Computed values

| compound | space group | system | functional | remark | E_form [eV] |
|---|---|---|---|---|---|
| Co5V4Sb5 | I-4 | neutral Sb-on-vanadium antisite defect (Sb_V), 28-atom cell, from the pure elements | SevenNet-0 (machine-learned potential) | - | 0.68 |
| Al2GaIn4N7 | Cm | neutral In-site vacancy (V_In) (site 4 of 4), 28-atom cell, from the pure elements | DFT (LDA) | doubtful: it includes the strain energy of another functional's geometry | 6.53 |
| HfCu2Tl2Se4 | C2/m | neutral Se-site vacancy (V_Se) (4-fold site), 27-atom cell, from the pure elements | DFT-HSE06 | doubtful: it includes the strain energy of another functional's geometry | 2.56 |
| V2WNbS8 | P3m1 | neutral S-site vacancy (v_S) (site 6 of 8), 36-atom cell, from the pure elements | rVV10 | - | 1.32 |
| antiperovskite InLa3N | - | neutral La-site vacancy (V_La), 40-atom cell, from the pure elements | DFT (LDA) | doubtful: it includes the strain energy of another functional's geometry | 2.66 |
| Au2V3 | I4/mmm | neutral Au-site vacancy (v_Au), 25-atom cell, Au-rich | rVV10 | - | 1.47 |
| CdAs2 | Pna21 | neutral As vacancy (site 1 of 2), 24-atom cell, Cd-rich | r²SCAN+rVV10 | - | 1.75 |
| In3Se2S | P3m1 | neutral Se-on-S antisite defect (Se_S) (site 2 of 2), 36-atom cell, from the pure elements | r²SCAN+D3(BJ)-ATM | - | 0.14 |
| ScNi8Au3 | R3m | neutral Ni vacancy (site 2 of 4), 36-atom cell, from the pure elements | DFT-PBEsol | - | 1.17 |
| Zn5CdO6 | P31m | neutral Cd-on-Zn antisite defect (Cd_Zn) (site 1 of 2), 36-atom cell, from the pure elements | DFT-r2SCAN | - | 1.40 |
| AuCsI4O12 | C2 | neutral I-site vacancy (V_I) (site 1 of 2), 36-atom cell, from the pure elements | MACE-MPA-0 (machine-learned potential) | - | 3.18 |
| Zn7MgS8 | P3m1 | neutral Zn-site vacancy (V_Zn) (site 1 of 3), 32-atom cell, from the pure elements | PET-MAD-S 1.6+D3(BJ) (machine-learned potential) | - | 4.99 |